- single O atom inserted into amorphous Ta4N, ensemble average over cells, tunneling effects ignored: PBEsol + harmonic transition-state theory on rescaled r2SCAN geometries and vibrations (remark: not checked against measurements; a most stable site has a host atom moved to another place, and a lower one may have been missed; for H in metallic glasses such barriers are mostly above the measured ones; a learned potential made the glass; may be off by several orders of magnitude) lg(D/(m²·s⁻¹)) at 25 °C -39.1, lg(D/(m²·s⁻¹)) at 100 °C -32.6, lg(D/(m²·s⁻¹)) at 400 °C -21.0
- an extra Cl atom in amorphous Ta4N5, mean over cells, no tunneling: PBEsol + harmonic transition-state theory on rescaled r2SCAN geometries and vibrations (remark: not checked against measurements; a most stable site has a host atom moved to another place, and a lower one may have been missed; the glass itself settled at a site, which makes this unsure; an unconverged hop may be higher; leaves out a cell with no converged saddle; for H in metallic glasses such barriers are mostly above the measured ones; a learned potential made the glass; may be off by several orders of magnitude) lg(D/(m²·s⁻¹)) at 25 °C -61.8, lg(D/(m²·s⁻¹)) at 100 °C -50.8, lg(D/(m²·s⁻¹)) at 400 °C -31.1
- ScAl3 (Pm-3m, No. 221), diffusion of interstitial F: r2SCAN + harmonic transition-state theory (remark: not checked against measurements) base-10 logarithm of the diffusivity D (m²/s) at 100 °C -14.5, base-10 logarithm of the diffusivity D (m²/s) at 400 °C -11.0, base-10 logarithm of the diffusivity D (m²/s) at 800 °C -9.4, diffusion activation energy Q (from the slope of the Arrhenius plot at 400 °C) 0.58 eV, log₁₀ of the diffusivity prefactor in m²/s at 400 °C -6.7
- Ir (Fm-3m, No. 225), diffusion of interstitial B: RPBE + harmonic transition-state theory on rescaled r2SCAN geometries and vibrations (remark: the same calculation in r2SCAN missed its lab check on diffusivities) base-10 logarithm of the diffusivity D (m²/s) at 100 °C -36.0, base-10 logarithm of the diffusivity D (m²/s) at 400 °C -22.6, base-10 logarithm of the diffusivity D (m²/s) at 800 °C -16.4, diffusion activation energy Q (from the slope of the Arrhenius plot at 400 °C) 2.22 eV, log₁₀ of the diffusivity prefactor in m²/s at 400 °C -6.0
- CuAl2 (I4/mcm), He migration by the interstitial mechanism, in the fastest direction, along [001]: RPBE + harmonic transition-state theory on rescaled r2SCAN geometries and vibrations (remark: not checked against measurements; most of the impurity would be trapped at vacancies, so a measured diffusivity would be lower) base-10 logarithm of the diffusivity D (m²/s) at 100 °C -13.5, base-10 logarithm of the diffusivity D (m²/s) at 400 °C -10.3, base-10 logarithm of the diffusivity D (m²/s) at 800 °C -8.8, diffusion activation energy Q (from the slope of the Arrhenius plot at 400 °C) 0.53 eV, log₁₀ of the diffusivity prefactor in m²/s at 400 °C -6.3
- AlIr (Pm-3m, No. 221), diffusion of interstitial F: r2SCAN + harmonic transition-state theory (remark: not checked against measurements; the real crystal is probably full of vacancies, unlike this ideal one; most of the impurity would be trapped at vacancies, so a measured diffusivity would be lower) base-10 logarithm of the diffusivity D (m²/s) at 100 °C -13.4, base-10 logarithm of the diffusivity D (m²/s) at 400 °C -10.5, base-10 logarithm of the diffusivity D (m²/s) at 800 °C -9.2, diffusion activation energy Q (from the slope of the Arrhenius plot at 400 °C) 0.47 eV, log₁₀ of the diffusivity prefactor in m²/s at 400 °C -7.0
- Ni2Si (Pnma, No. 62), diffusion of interstitial C, ∥ [010], fastest axis: PBEsol + harmonic transition-state theory on rescaled r2SCAN geometries and vibrations (remark: not checked against measurements) base-10 logarithm of the diffusivity D (m²/s) at 100 °C -17.5, base-10 logarithm of the diffusivity D (m²/s) at 400 °C -12.5, base-10 logarithm of the diffusivity D (m²/s) at 800 °C -10.1, diffusion activation energy Q (from the slope of the Arrhenius plot at 400 °C) 0.84 eV, log₁₀ of the diffusivity prefactor in m²/s at 400 °C -6.2
- TiSi2 (Fddd, No. 70), diffusion of interstitial H, no tunneling, with a the shortest axis and c the longest, in the slowest direction, along [100]: r2SCAN+rVV10 + harmonic transition-state theory on rescaled r2SCAN geometries and vibrations (remark: not checked against measurements) base-10 logarithm of the diffusivity D (m²/s) at 100 °C -12.3, base-10 logarithm of the diffusivity D (m²/s) at 400 °C -9.8, base-10 logarithm of the diffusivity D (m²/s) at 800 °C -8.6, diffusion activation energy Q (from the slope of the Arrhenius plot at 400 °C) 0.42 eV, log₁₀ of the diffusivity prefactor in m²/s at 400 °C -6.6
- Ti2N (P4_2/mnm, No. 136), diffusion of interstitial F, direction of minimum diffusivity, lying in the (001) plane: r2SCAN + harmonic transition-state theory (remark: not checked against measurements) base-10 logarithm of the diffusivity D (m²/s) at 100 °C -37.6, base-10 logarithm of the diffusivity D (m²/s) at 400 °C -24.1, base-10 logarithm of the diffusivity D (m²/s) at 800 °C -17.9, diffusion activation energy Q (from the slope of the Arrhenius plot at 400 °C) 2.23 eV, log₁₀ of the diffusivity prefactor in m²/s at 400 °C -7.4
- TiAlN2 (I41/amd), F migration by the interstitial mechanism, at rest F takes a site of N and pushes that atom out, in the slowest direction, within the (001) plane: PBEsol + harmonic transition-state theory on rescaled r2SCAN geometries and vibrations (remark: not checked against measurements; most of the impurity would be trapped at vacancies, so a measured diffusivity would be lower; reaching this path from the most stable site may cost more) base-10 logarithm of the diffusivity D (m²/s) at 100 °C -24.6, base-10 logarithm of the diffusivity D (m²/s) at 400 °C -16.7, base-10 logarithm of the diffusivity D (m²/s) at 800 °C -13.0, diffusion activation energy Q (from the slope of the Arrhenius plot at 400 °C) 1.31 eV, log₁₀ of the diffusivity prefactor in m²/s at 400 °C -6.9
- AlTi2C (P6_3/mmc, No. 194), diffusion of interstitial B, direction of minimum diffusion coefficient: [001]: PBEsol + harmonic transition-state theory on rescaled r2SCAN geometries and vibrations (remark: not checked against measurements) base-10 logarithm of the diffusivity D (m²/s) at 100 °C -44.0, base-10 logarithm of the diffusivity D (m²/s) at 400 °C -27.0, base-10 logarithm of the diffusivity D (m²/s) at 800 °C -19.2, diffusion activation energy Q (from the slope of the Arrhenius plot at 400 °C) 2.81 eV, log₁₀ of the diffusivity prefactor in m²/s at 400 °C -6.0
- NiSi (Pnma), H migration by the interstitial mechanism, no tunneling, in the slowest direction, along [100]: r2SCAN + harmonic transition-state theory (remark: not checked against measurements) base-10 logarithm of the diffusivity D (m²/s) at 100 °C -12.5, base-10 logarithm of the diffusivity D (m²/s) at 400 °C -9.5, base-10 logarithm of the diffusivity D (m²/s) at 800 °C -8.2, diffusion activation energy Q (from the slope of the Arrhenius plot at 400 °C) 0.48 eV, log₁₀ of the diffusivity prefactor in m²/s at 400 °C -5.9
- an extra O atom in amorphous MoN, mean over cells, no tunneling: r2SCAN + harmonic transition-state theory (remark: not checked against measurements; a most stable site has a host atom moved to another place, and a lower one may have been missed; an unconverged hop may be higher; mostly host atoms move at a saddle, so the prefactor is poor; leaves out a cell with no converged saddle; for H in metallic glasses such barriers are mostly above the measured ones; a learned potential made the glass; may be off by several orders of magnitude) lg(D/(m²·s⁻¹)) at 25 °C -49.6, lg(D/(m²·s⁻¹)) at 100 °C -41.0, lg(D/(m²·s⁻¹)) at 400 °C -25.6
- Ti (P6_3/mmc, No. 194), diffusion of interstitial F, direction of maximum diffusivity, only weakly anisotropic: PBEsol + harmonic transition-state theory on rescaled r2SCAN geometries and vibrations (remark: not checked against measurements) base-10 logarithm of the diffusivity D (m²/s) at 100 °C -24.8, base-10 logarithm of the diffusivity D (m²/s) at 400 °C -16.2, base-10 logarithm of the diffusivity D (m²/s) at 800 °C -12.2, diffusion activation energy Q (from the slope of the Arrhenius plot at 400 °C) 1.42 eV, log₁₀ of the diffusivity prefactor in m²/s at 400 °C -5.6
- Cu (Fm-3m, No. 225), diffusion of interstitial O: PBEsol + harmonic transition-state theory on rescaled r2SCAN geometries and vibrations (remark: the same calculation in r2SCAN missed its lab check on diffusivities) base-10 logarithm of the diffusivity D (m²/s) at 100 °C -14.5, base-10 logarithm of the diffusivity D (m²/s) at 400 °C -10.8, base-10 logarithm of the diffusivity D (m²/s) at 800 °C -9.2, diffusion activation energy Q (from the slope of the Arrhenius plot at 400 °C) 0.60 eV, log₁₀ of the diffusivity prefactor in m²/s at 400 °C -6.3
- W (Pm-3n, No. 223), diffusion of interstitial O: r2SCAN+rVV10 + harmonic transition-state theory on rescaled r2SCAN geometries and vibrations (remark: the same calculation in r2SCAN missed its lab check on diffusivities) base-10 logarithm of the diffusivity D (m²/s) at 100 °C -22.9, base-10 logarithm of the diffusivity D (m²/s) at 400 °C -15.5, base-10 logarithm of the diffusivity D (m²/s) at 800 °C -12.1, diffusion activation energy Q (from the slope of the Arrhenius plot at 400 °C) 1.22 eV, log₁₀ of the diffusivity prefactor in m²/s at 400 °C -6.4